| compound | space group | case | method | remark | emission width at 300 K (hole capture at charge -1) [eV] |
|---|---|---|---|---|---|
| GaPSeS$_3$ | P1 | S vacancy defect, site 1a at 0.36 0.86 0.26 | r²SCAN with HSE06 band edges | further charges may be stable | 0.42 |